Formula	Case	Theory	Remark	Stable charge state at the VBM of amorphous InGa₃Zn₂O₈ [e]	Stable charge q with the Fermi energy at the amorphous InGa₃Zn₂O₈ conduction-band edge [e]
Zn on Hf's site near the interface of amorphous HfO2 on amorphous InGa3Zn2O8	0.9 Å into the amorphous HfO2 from interface 2, at a site bonded to 6 O	HISS	one site in one model; shallow levels aren't counted; includes a wider rearrangement of the stack	2	-2